Calculated properties

ZnInGaO₄ in R3m, #160, substitutional B impurity at the Ga site, ordered supercell, defect charge +2, B displaced from the lattice site after relaxation by r²SCAN => distance from B to O (the nearest O among the neighbors of B and of its starting site) 1.46 Å, stretching force constant between B and O (the nearest O among the neighbors of B and of its starting site) 11.8 eV/Å², distance from B to O (the 2nd nearest O among the neighbors of B and of its starting site) 1.51 Å, stretching force constant between B and O (the 2nd nearest O among the neighbors of B and of its starting site) 9.9 eV/Å², distance from B to O (the 3rd to 4th nearest O among the neighbors of B and of its starting site) 1.52 Å, stretching force constant between B and O (the 3rd to 4th nearest O among the neighbors of B and of its starting site) 4.6 eV/Å²